compound, symmetry, system, theory, remark, result
gaseous Mn(O2CH)2, -, name: bis(formato)manganese, ωB97M-V without VV10//ωB97X-D3(BJ), not checked against measurements, isotropic static electronic polarizability 8.44 Å3
H2 adsorbed on bare amorphous InGaZnO4, -, "coverage 0.86 per nm², intact", RPBE-D3//r²SCAN+rVV10, "not checked against measurements; one small patch, and a learned potential made the glass", "energy of adsorption, negative when adsorption is favorable -0.17 eV"
the gas-phase ligand exchange Ru(C2H5)Cp(CO)2 + Al(CH3)3 → Ru(CH3)Cp(CO)2 + Al(C2H5)(CH3)2, -, -, PW6B95-D3(BJ)//ωB97X-D3(BJ), not checked against measurements; a lower saddle may exist, relative enthalpy ΔH of the singlet TS in step 1 of 2 at 298 K (separated reactants as zero) 103.6 kJ/mol
single Ru adatom on Co(0001) with Sn in a quarter of its top layer, -, -, RPBE, the added element's arrangement is assumed, "closest Co separation at the diffusion saddle point (lowest-barrier hop) 2.23 angstrom; height above the topmost atom of the clean surface at the saddle point of the lowest-barrier hop 1.08 angstrom; atoms-in-molecules (AIM) charge at the saddle point of the minimum-barrier hop -0.21 e; absolute value of the Hirshfeld-projected spin moment on the adatom, easiest-hop TS 1.54 μ_B"
amorphous ternary oxide containing indium and gallium in a mole ratio of 1 to 2, -, "H atom (neighbours Ga at 1.54 Å (which has 3 O); nearest O at 2.65 and 2.83 Å) at an O vacancy holding two H (charge 0; as two H on metals; the missing O was bonded to 1 In and 2 Ga; nearest metals Ga at 1.9 Å, In at 2.4 Å, In at 3.1 Å, Ga at 3.3 Å and Ga at 3.4 Å)", DFT-r2SCAN, "such values missed their lab check, which had only other elements; a learned potential made the glass; includes a lasting rearrangement of the glass", electric quadrupole coupling constant C_Q of the ²H nucleus 0.079 MHz; quadrupolar asymmetry parameter η_Q 0.09
SiO₂ with an amorphous structure, -, one Kr atom, transition-state theory on r²SCAN on r²SCAN+rVV10 geometries, not checked against measurements; a learned potential made the glass; uncertain by an order of magnitude or more, "log10 of the permeation coefficient in mol/(m·s·Pa) (low-pressure limit, 200 °C, median of 5 cells) -34.8; log10 of the permeation coefficient in mol/(m·s·Pa) (low-pressure limit, 400 °C, median of 5 cells) -28.7; log10 of the permeation coefficient in mol/(m·s·Pa) (low-pressure limit, 900 °C, median of 5 cells) -22.5"
solid Al2(C5H12N2)(Me)4, -, "molecular crystal, space group P2/c, 2 formula units per primitive cell", PBE0-D4//rev-vdW-DF2, the same calculation in rev-vdW-DF2 missed its lab check on differences between like compounds, static sublimation energy without vibrational contributions 95.0 kJ/mol; ΔH_sub(298 K) 90.0 kJ/mol; D4 dispersion contribution to the static sublimation energy 92.1 kJ/mol
16-formula-unit anatase TiO₂ cell containing 2 Ga_Ti and 1 oxygen vacancy (V_O), -, "minimum-energy configuration among those examined, no residual stress, sp. gr. P2/m, anatase parent-cell axes (a ≤ b)", DFT (LDA), the same calculation in r2SCAN+rVV10 missed its lab check; its symmetry isn't settled, a-axis soft-mode frequency 266 cm^-1; b-axis soft-mode frequency 241 cm^-1; soft-mode wavenumber along c 340 cm^-1; soft-mode fraction of the ionic dielectric constant along a 0.41; Δε_soft/ε_ion along b 0.27; soft-mode fraction of the ionic dielectric constant along c 0.44
bixbyite indium sesquioxide, "Ia3̄, cubic", "Ruᵢ migration, path: the lowest for long-range travel, charge +2", DFT-r2SCAN, a change of spin could lower the barrier; the supercell may bias an open shell's anisotropy; a doubtful electronic state; not checked against measurements, "lowest principal component of the activation elastic dipole tensor, transition state minus the orientation average of the ground state (positive if the crystal expands) 3.2 eV; middle eigenvalue of ΔP = P_saddle − ⟨P_ground state⟩, with ⟨ ⟩ the average over orientations (positive for lattice expansion) 12.2 eV; largest principal value of the saddle-point elastic dipole tensor relative to the orientationally averaged ground-state dipole tensor (positive for lattice expansion) 14.8 eV"
a free-standing (001) film of 2 cation layers cut from polar orthorhombic (Pca21) ZrO2, -, "polar axis c, bare, faces named by its polarization as cut", PBEsol on r²SCAN+rVV10 geometries, not checked against measurements, "polymorph energy of the bulk from which the slab was cut, measured from the monoclinic (P21/c) bulk 52.3 meV per cation"
Al-substituted Mo(110) (one host atom replaced in the top layer), -, -, r²SCAN+rVV10 on rescaled rev-vdW-DF2 geometries, the same calculation in rev-vdW-DF2 missed its lab check on pure metals, substitutional energy of Al at the Mo site (μ_Al and μ_Mo from the pure solids) -1.41 eV; segregation energy relative to the equivalent site 4.4 Å below the surface (negative if this site is favored) -0.78 eV
C2 adsorbed on Si-terminated NiSi2(111), -, -, RPBE//rev-vdW-DF2, the same calculation in rev-vdW-DF2 missed its lab check, reaction energy of formation from gaseous CH₄ and gaseous H₂ 5.03 eV